Task: estimate the HSE06 ΔSCF result for a Zn atom (bonded to 3 O at 1.97 to 2.08 Å and 1 Zn at 2.51 Å; 1.7 Å from the defect's centre; 2.2 Å into the amorphous InGaZn4O7 from the interface) at an O vacancy (charge 0; 1.4 Å into the amorphous InGaZn4O7 from the interface) in a stack of amorphous Al2O3 on amorphous InGaZn4O7 (remark: atoms' shifts narrowly missed their lab check; one small model of the interface).
Answer: Zn 2p chemical shift from the average binding energy in the bulk-like region of the amorphous InGaZn4O7 in the absence of the defect -0.04 eV

Q: What does HSE06 ΔSCF on r2SCAN geometries give for a Zn atom (neighbours O at 1.93, 1.94, 1.97 and 2.03 Å; nearest metal Ga at 2.83 Å; 3.93 Å from the defect) at interstitial H (charge +1; as a hydroxyl; nearest metals Ga at 2.4 Å, In at 2.5 Å, In at 2.5 Å, Zn at 2.7 Å and Ga at 2.9 Å) in amorphous In-Ga-Zn oxide (In:Ga:Zn = 1:3:2) (remark: not checked against measurements; a learned potential made the glass; without the cell's charged background, about 0.2 eV higher per unit of positive charge)?
A: The Zn 2p chemical shift in binding energy, referenced to the average of all Zn sites in the defect-free film is 0.05 eV.

Task: estimate the r2SCAN ΔSCF result for a Zn atom (neighbours O at 1.90, 1.92 and 2.15 Å; H at 1.70 Å; nearest metal In at 2.88 Å; 1.7 Å from the defect) at an O vacancy holding one H (charge -1; as H on metal; the missing O was bonded to 3 In and 1 Zn; nearest metals Zn at 1.7 Å, In at 1.9 Å, In at 2.0 Å, In at 2.4 Å and Ga at 3.7 Å) in non-crystalline In–Ga–Zn oxide with [In]:[Ga]:[Zn] = 2:1:1 (remark: not checked against measurements; a learned potential made the glass; it may ionize in a larger cell; metals trap two of the electrons, and in HSE06 such forms are almost never as stable as charge +1; without the cell's charged background, about 0.2 eV higher per unit of positive charge).
Answer: Zn 2p chemical shift in binding energy, referenced to the average of all Zn sites in the defect-free film 0.01 eV

Task: estimate the LAK ΔSCF on r2SCAN geometries result for a Zn atom (with a share of the trapped electrons; neighbours O at 1.96 and 1.97 Å; nearest metal Zn at 2.42 Å; 1.66 Å from the defect) at an O vacancy with one H 4.2 Å away (charge -1; as H on metal; the missing O was bonded to 4 Zn; the metals nearest to the vacant site are Zn at 1.5 Å, Zn at 1.7 Å, In at 2.1 Å, Zn at 2.7 Å and Zn at 3.3 Å) in amorphous In-Ga-Zn oxide (In:Ga:Zn = 1:1:4) (remark: not checked against measurements; a learned potential made the glass; it may ionize in a larger cell; metals trap two of the electrons, and in HSE06 such forms are almost never as stable as charge +1; without the cell's charged background, about 0.2 eV higher per unit of positive charge).
Answer: Zn 2p chemical shift in binding energy, referenced to the average of all Zn sites in the defect-free film -0.24 eV